When a kink in the [1-11]-oriented step on the (110) surface of cubic Mo (molybdenum) in Im-3m, no. 229 (Mo atom with coordination number 11 (cutoff 3.25 Å) on the unreconstructed (13 11 -4) vicinal surface, kink spacing 9.0 Å, terrace width 9.2 Å) is calculated with PBEsol, the outward relaxation perpendicular to the vicinal surface relative to the bulk-terminated position is -0.01 Å, the average bond length change relative to bulk is -0.8 % and the εd − EF (occupied states only) is -2.49 eV.
When the step (edge ∥ [011]) on the (100) surface (Al termination) of cubic RuAl (ruthenium monoaluminide) in Pm-3m, no. 221 (unreconstructed, one layer high, from the vicinal (5 -1 1) surface with terraces 10.5 Å wide, second lowest-energy edge termination in PBEsol at midway chemical potentials, whose least coordinated atom is Al with 4 neighbours, with 1 more Al atom per period than the crystal and its terraces would have, for the Al atom with 13 neighbours within 3.09 Å) is calculated with PBEsol, the outward relaxation perpendicular to the vicinal surface relative to the bulk-terminated position is -0.06 Å and the average bond length change relative to bulk is -0.8 %.
When the (010) surface of HfO2 in P21/c (baddeleyite structure, axes a < b < c, β = 100°, 15.5 Å slab, relaxed in the 1×1 cell, cut between atomic planes 0.08 Å apart, with O outermost on both sides, for the outermost O atom) is calculated with r2SCAN (remark: may depend on the slab's thickness; the slab may have begun to change phase, so it may depend on the thickness), the outward displacement from the ideal bulk position is -0.37 Å, the magnitude of the lateral shift from the unrelaxed bulk position is 0.32 Å, the partial charge from Bader analysis is -1.24 e and the d_min(O-Hf) is 1.971 Å.
We ran r2SCAN on the (110) surface of GaSb in F-43m (19.5 Å slab, relaxed in the 1×1 cell, cut between atomic planes 2.17 Å apart, with Ga and Sb outermost on both sides, for the Ga atom 0.77 Å below the outermost atom) and found that its outward displacement from the ideal bulk position is -0.51 Å, its magnitude of the lateral shift from the unrelaxed bulk position is 0.45 Å, its partial charge from Bader analysis is 0.32 e and its d_min(Ga-Sb) is 2.621 Å.
When the close-packed step with a triangular microfacet (type B) between (111) terraces of CoSi2 (cobalt disilicide) (fluorite structure, unreconstructed, terrace ending in a whole Si-Co-Si layer, one layer high, from the vicinal (553) surface with terraces 14.1 Å wide, lowest-energy edge termination in PBEsol at midway chemical potentials, whose least coordinated atom is Co with 6 neighbours, stoichiometric, mean over the Si atoms with 7 neighbours within 2.76 Å) is calculated with PBEsol, the outward relaxation perpendicular to the vicinal surface relative to the bulk-terminated position is -0.04 Å and the average bond length change relative to bulk is -0.7 %.
When a kink in the [1-10]-oriented step on the (110) surface of cubic Cu (copper) in Fm-3m, no. 225 (no reconstruction, (15 17 -3) vicinal surface with 9.5 Å wide terraces and a kink-kink distance of 7.6 Å, average for 11-fold coordinated Cu atoms (neighbors within 3.03 Å)) is calculated with PBEsol, the outward relaxation perpendicular to the vicinal surface relative to the bulk-terminated position is 0.03 Å, the average bond length change relative to bulk is -0.4 % and the εd − EF (occupied states only) is -2.82 eV.
We ran r2SCAN on the (311) face of cubic MgAl2O4 (magnesium aluminum oxide) in Fd-3m, no. 227 (spinel structure, 14.6 Å slab, relaxed in the 1×1 cell, a cut that shares one atomic plane's atoms between the two sides, with O outermost on both sides, on one of the slab's two faces, for the Al atom 0.73 Å below the outermost atom) (remark: may depend on the slab's thickness) and found that its outward displacement from the ideal bulk position is -0.22 Å, its magnitude of the lateral shift from the unrelaxed bulk position is 0.44 Å, its partial charge from Bader analysis is 2.45 e and its d_min(Al-O) is 1.712 Å.
We ran PBEsol on the close-packed step with a triangular microfacet (type B) between (111) terraces of NiSi2 (nickel disilicide) (fluorite structure, unreconstructed, terrace ending in a whole Si-Ni-Si layer, one layer high, from the vicinal (110) surface with terraces 4.4 Å wide, lowest-energy edge termination in PBEsol at midway chemical potentials, whose least coordinated atom is Ni with 6 neighbours, stoichiometric, mean over the Si atoms with 7 neighbours within 2.80 Å) and found that its outward relaxation perpendicular to the vicinal surface relative to the bulk-terminated position is 0.01 Å and its average bond length change relative to bulk is 0.5 %.
When a kink in the close-packed A ledge with a square microfacet on the (111) surface plane of cubic Rh (metallic rhodium) in Fm-3m, no. 225 (no reconstruction, (9 7 13) vicinal surface with 8.9 Å wide terraces and a kink-kink distance of 6.7 Å, average for 10-fold coordinated Rh atoms (neighbors within 3.20 Å)) is calculated with PBEsol, the outward relaxation perpendicular to the vicinal surface relative to the bulk-terminated position is 0.04 Å, the average bond length change relative to bulk is -0.1 % and the εd − EF (occupied states only) is -2.69 eV.
When the open [11-2] step on the (111) surface of Al3Sc (scandium trialuminide) (L12 structure, unreconstructed, one layer high, from the vicinal (132) surface with terraces 5.8 Å wide, lowest-energy edge termination in PBEsol at midway chemical potentials, whose least coordinated atom is Sc with 6 neighbours, with 0.33 more Sc atoms per period than the crystal and its terraces would have, for the Al atom with 6 neighbours within 3.46 Å) is calculated with PBEsol, the outward relaxation perpendicular to the vicinal surface relative to the bulk-terminated position is -0.16 Å and the average bond length change relative to bulk is -2.7 %.
When the {100}-microfaceted close-packed step (A step) on the (111) surface of cubic Ir (iridium) in Fm-3m, no. 225 (Ir atom coordinated by 7 atoms within 3.25 Å, non-reconstructed (223) vicinal with single-height steps separating terraces of width 11.0 Å) is calculated with PBEsol, the outward relaxation perpendicular to the vicinal surface relative to the bulk-terminated position is -0.14 Å, the average bond length change relative to bulk is -2.2 % and the εd − EF (occupied states only) is -2.83 eV.
When the (100) face of cubic NiAl (nickel monoaluminide) in Pm-3m, no. 221 (slab thickness 17.2 Å, 1×1 cell, relaxed, interplanar spacing at the cleavage plane 1.43 Å, terminations Ni and Al, Al side, outermost Al site) is calculated with r2SCAN (remark: r2SCAN probably overstates the clean faces' magnetism), the outward displacement from the ideal bulk position is -0.06 Å, the magnitude of the lateral shift from the unrelaxed bulk position is 0.00 Å, the partial charge from Bader analysis is 1.27 e and the d_min(Al-Ni) is 2.412 Å.
When the step along [1-11] on the (110) surface of MoSi2 (C11b structure, unreconstructed, one layer high, from the vicinal (2 1 -1) surface with terraces 5.9 Å wide, lowest-energy edge termination in PBEsol at midway chemical potentials, whose least coordinated atom is Si with 5 neighbours, stoichiometric, for the Mo atom with 7 neighbours within 3.13 Å) is calculated with PBEsol, the outward relaxation perpendicular to the vicinal surface relative to the bulk-terminated position is -0.13 Å, the average bond length change relative to bulk is -2.3 % and the εd − EF (occupied states only) is -2.24 eV.
When the (100) face of tetragonal WSi2 (tungsten silicide) in I4/mmm, no. 139 (C11b phase, 16.1 Å thick slab, relaxed (1×1) surface cell, cleaved across a 1.61 Å interlayer spacing, mixed W–Si termination on both faces, W atom 1.93 Å below the topmost atom) is calculated with r2SCAN, the outward displacement from the ideal bulk position is 0.02 Å, the magnitude of the lateral shift from the unrelaxed bulk position is 0.01 Å, the partial charge from Bader analysis is 0.20 e and the d_min(W-Si) is 2.575 Å.
We ran PBEsol on the step edge parallel to [001] between (110) terraces of cubic Ta (tantalum metal) in Im-3m, no. 229 (Ta atom coordinated by 13 atoms within 3.41 Å, non-reconstructed (210) vicinal with single-height steps separating terraces of width 7.0 Å) and found that its outward relaxation perpendicular to the vicinal surface relative to the bulk-terminated position is -0.03 Å, its average bond length change relative to bulk is -0.9 % and its εd − EF (occupied states only) is -1.86 eV.
We ran r2SCAN on the (0001) face of trigonal SiO2 (silicon dioxide) in P3_121, no. 152 (α-quartz structure, 16.2 Å slab, relaxed in the 1×1 cell, cut between atomic planes 0.54 Å apart, with O outermost on both sides, for the outermost O atom) (remark: may depend on the slab's thickness; the slab may have begun to change phase, so it may depend on the thickness) and found that its outward displacement from the ideal bulk position is -0.98 Å, its magnitude of the lateral shift from the unrelaxed bulk position is 1.29 Å, its partial charge from Bader analysis is -1.62 e and its d_min(O-Si) is 1.612 Å.
When the (100) face of tetragonal TaAl3 (tantalum trialuminide) in I4/mmm, no. 139 (D022 structure, 15.3 Å slab, relaxed in the 1×1 cell, cut between atomic planes 1.92 Å apart, with Ta and Al outermost on both sides, for the outermost Al atom) is calculated with r2SCAN, the outward displacement from the ideal bulk position is 0.01 Å, the magnitude of the lateral shift from the unrelaxed bulk position is 0.07 Å, the partial charge from Bader analysis is 0.28 e and the d_min(Al-Al) is 2.693 Å.
We ran PBEsol on the A step (close-packed, with a square microfacet) on the N-ended (111) surface of TiN in Fm-3m (unreconstructed, one layer high, from the vicinal (335) surface with terraces 9.5 Å wide, lowest-energy edge termination in PBEsol at midway chemical potentials, whose least coordinated atom is N with 3 neighbours, with 0.33 fewer N atoms per period than the crystal and its terraces would have, for the N atom with 5 neighbours within 2.53 Å) and found that its outward relaxation perpendicular to the vicinal surface relative to the bulk-terminated position is -0.11 Å and its average bond length change relative to bulk is -0.5 %.
We ran PBEsol on the (100) face of cubic Co (cobalt metal) in Fm-3m, no. 225 (Co atom 1.67 Å beneath the top atom of a relaxed 1×1 slab, 15.6 Å thick, cleaved across a 1.73 Å interlayer gap) and found that its outward displacement from the ideal bulk position is 0.01 Å, its magnitude of the lateral shift from the unrelaxed bulk position is 0.00 Å, its partial charge from Bader analysis is 0.00 e, its d_min(Co-Co) is 2.405 Å and its local magnetic moment is 1.65 Bohr magnetons.
We ran PBEsol on the {100}-microfaceted close-packed step (A step) on the (111) surface of cubic Pb (metallic lead) in Fm-3m, no. 225 (Pb atom coordinated by 7 atoms within 4.18 Å, non-reconstructed (223) vicinal with single-height steps separating terraces of width 14.1 Å) and found that its outward relaxation perpendicular to the vicinal surface relative to the bulk-terminated position is -0.25 Å and its average bond length change relative to bulk is -3.0 %.
We ran PBEsol on the step edge parallel to [1-10] between (110) terraces of cubic Ag (elemental silver) in Fm-3m, no. 225 (stepped (7 7 -1) face without reconstruction, monolayer steps, 14.2 Å terrace width, mean of the 11-coordinate Ag atoms counting bonds up to 3.44 Å) and found that its outward relaxation perpendicular to the vicinal surface relative to the bulk-terminated position is 0.04 Å, its average bond length change relative to bulk is -0.4 % and its εd − EF (occupied states only) is -4.34 eV.
We ran PBEsol on the {100}-microfaceted close-packed step (A step) on the (111) surface of cubic Al (aluminium) in Fm-3m, no. 225 (Al atom coordinated by 7 atoms within 3.41 Å, non-reconstructed (335) vicinal with single-height steps separating terraces of width 9.0 Å) and found that its outward relaxation perpendicular to the vicinal surface relative to the bulk-terminated position is -0.07 Å and its average bond length change relative to bulk is -1.0 %.
When the (0001) face of trigonal La2O3 (lanthanum(III) oxide) in P-3m1, no. 164 (A-type structure, 18.4 Å slab, relaxed in the 1×1 cell, cut between atomic planes 1.79 Å apart, with O outermost on both sides, for the outermost O atom) is calculated with r2SCAN, the outward displacement from the ideal bulk position is -0.05 Å, the magnitude of the lateral shift from the unrelaxed bulk position is 0.00 Å, the partial charge from Bader analysis is -1.38 e and the d_min(O-La) is 2.35 Å.
We ran PBEsol on the step edge parallel to [0001] between (10-10) terraces of hexagonal Ru (ruthenium metal) in P6_3/mmc, no. 194 ((4-1-30) vicinal slab, no reconstruction, step height 1 layer, terrace width 9.4 Å, short first interlayer spacing on the terrace, second-lowest-energy step-edge termination (PBEsol), minimum coordination number 5 at Ru, mean for Ru sites of coordination number 9 within 3.15 Å) and found that its outward relaxation perpendicular to the vicinal surface relative to the bulk-terminated position is 0.00 Å, its average bond length change relative to bulk is -0.8 % and its εd − EF (occupied states only) is -2.94 eV.